DFT results

We ran r2SCAN+SOC on HgBe₃S₂Se₂ [No. 25] and found that its mean electron mass is 0.30 electron masses. We ran optB88-vdW on KFe₂S₆ [No. 227] (under 8 GPa) (remark: not the ground state) and found that its density of states within about 0.4 eV of the Fermi level is 0.782 states/eV per atom, its spin polarisation near the Fermi level is -23.38 % and its largest spin moment on one atom is 1.171 μB. When ScInAl2N4 [Pm] (+1.2% uniaxial strain along [010]) is calculated with PBE, the energy relative to the unstrained cell is 1.190 meV/atom and the uniaxial stress, positive in tension is 2.485 GPa. When Ag3Al5 [P4/mmm] (+2% biaxial strain in the (001) plane) is calculated with LDA, the computed band gap is 0.0 eV. When CaMg₂Sb₂ [No. 164] ((0001)-plane biaxial strain: -1.5%) is calculated with MS2, the energy relative to the unstrained cell is 3.982 meV/atom and the mean in-plane stress, positive in tension is -1.554 GPa. We ran PBE0 on Y₂Hf₂O₅Se₂ [No. 139] (under 4 GPa) and found that its computed band gap is 3.7 eV. We ran PBE on ZrSiC₂ [No. 186] (remark: doubtful) and found that its mean electronic relative permittivity is 13.92 and its long-wavelength refractive index (mean over directions) is 3.731. We ran revPBE on ordered AlTe₀.₂₅Se₀.₅S₀.₂₅ [No. 8] and found that its energy of formation is -0.5 eV per atom. When TaMo₃S₈ [No. 187] ((0001) biaxial strain, ε∥ = -1.5%, ε⊥ = 0) is calculated with r2SCAN+D3(BJ), the density of states within about 0.4 eV of the Fermi level is 0.164 states/eV per atom, the energy relative to the unstrained cell is 7.578 meV/atom and the mean in-plane stress, positive in tension is -4.600 GPa. We ran revTPSS on Sn₃Ge₄Te₇ [No. 12] ((010) biaxial strain, ε∥ = +3%, ε⊥ = 0) (remark: doubtful: the gap is so narrow that the bands may be crossed or inverted) and found that its computed band gap is 0.1 eV. We ran PBEsol on PtNiCu₂Al₄ [No. 47] ((001)-plane biaxial strain: -2%) and found that its density of states within about 0.2 eV of the Fermi level is 0.259 states/eV per atom, its energy relative to the unstrained cell is 3.082 meV/atom and its mean in-plane stress, positive in tension is -1.250 GPa. When ordered InGa₀.₅Al₀.₅O₃ [No. 187] is calculated with PBEsol, the computed smallest direct gap is 2.107 eV.